Q: What does r²SCAN+U+rVV10 give for CoVO4 (Cmcm) (metal: Li, role: cathode, start: crystal)?
A: The gravimetric Li capacity (1.5 V lower cut-off) is 462 mAh/g and the volume change on Li uptake down to 1.5 V is 49 %.